gas-phase silylation reaction VOCl3 + SiH4 → VO(SiH3)Cl2 + HCl by transition-state theory with Eckart tunneling on PW6B95-D3(BJ)//ωB97X-D3(BJ) (remark: not checked against measurements) → log₁₀[k_∞(100 °C)/(cm³ molec⁻¹ s⁻¹)] -34.3, log₁₀[k_∞(200 °C)/(cm³ molec⁻¹ s⁻¹)] -29.7, log₁₀[k_∞(300 °C)/(cm³ molec⁻¹ s⁻¹)] -26.6, log₁₀[k_∞(400 °C)/(cm³ molec⁻¹ s⁻¹)] -24.5
formation of RhH(SiH3)Cl(PF3) from RhCl(PF3) and SiH4 by gas-phase oxidative addition by transition-state theory with Eckart tunneling on PW6B95-D3(BJ)//ωB97X-D3(BJ) (remark: the same calculation in ωB97M-V missed its lab check on rates; needs a change of spin, so may be far slower; may be far slower at low pressure; a path in another spin may be far faster) → triplet-channel log₁₀[k_∞(100 °C)/(cm³ molecule⁻¹ s⁻¹)] -19.7, triplet-channel log₁₀[k_∞(200 °C)/(cm³ molecule⁻¹ s⁻¹)] -18.1, triplet-channel log₁₀[k_∞(300 °C)/(cm³ molecule⁻¹ s⁻¹)] -17.1, triplet-channel log₁₀[k_∞(400 °C)/(cm³ molecule⁻¹ s⁻¹)] -16.3
gas-phase reaction SiCl3(CH2CH2CH3) + Si(O)(OSiH3)3 → SiCl3(CH2CH2CH2) + Si(OH)(OSiH3)3, second reactant: a molecular model of a non-bridging oxygen, which is an Si-O radical; surface modeled: silica by transition-state theory with Eckart tunneling on PW6B95-D3(BJ)//ωB97X-D3(BJ) (remark: not checked against measurements; overstated, as the saddle lies below the reactants) → log₁₀[k_∞(100 °C)/(cm³ molec⁻¹ s⁻¹)] -13.6, log₁₀[k_∞(200 °C)/(cm³ molec⁻¹ s⁻¹)] -14.4, log₁₀[k_∞(300 °C)/(cm³ molec⁻¹ s⁻¹)] -15.0, log₁₀[k_∞(400 °C)/(cm³ molec⁻¹ s⁻¹)] -15.3
the gas-phase ligand exchange Ru(C2H5)Cp(CO)2 + AlH(CH3)2 → RuHCp(CO)2 + Al(C2H5)(CH3)2 by transition-state theory with Eckart tunneling on r2SCAN-D4//ωB97X-D3(BJ) (remark: not checked against measurements) → log₁₀[k_∞(100 °C)/(cm³ molec⁻¹ s⁻¹)] -30.3, log₁₀[k_∞(200 °C)/(cm³ molec⁻¹ s⁻¹)] -27.2, log₁₀[k_∞(300 °C)/(cm³ molec⁻¹ s⁻¹)] -25.2, log₁₀[k_∞(400 °C)/(cm³ molec⁻¹ s⁻¹)] -23.7